Computed values

## OH-terminated amorphous SiO<sub>2</sub> (4.1 OH nm⁻²), surface Si atom (bonded to 4 O, and to O of the adsorbate; 1.4 Å below the adsorbate-free surface's top heavy atom) beside intact adsorbed Ti(OMe)4, coverage 0.69 per nm²
r²SCAN on r²SCAN+rVV10 geometries results
remark: one small patch, and a learned potential made the glass; the surface is metastable, as it has a lower form
Si Bader charge (ground state): 3.24 e
final-state partial charge on Si from Bader analysis, including the charge of the core hole: 3.42 e